Calculated properties

a mean-field microkinetic model on r2SCAN+rVV10//rev-vdW-DF2 (worse than guessing on published processes) predicts that thermal ALD of Ru on Ru(10-11) from Ru(dmbd)(CO)3, then O3, then H2 (doses: 10 Pa for 2 s then 100 Pa for 10 s then 100 Pa for 10 s, with 5 s purges, dmbd: 2,3-dimethylbutadiene) (remark: this model missed its lab check; the precursor already loosens a ligand as it lands; the model has no sink for the precursor's carbon, so any that stays limits growth; saturation is unsure, as dense layers rebuild the surface; self-limited growth; the cycles swing, perhaps falsely, and their mean is taken) has a net Ru growth per cycle (200 °C) of 1.4 atoms/nm².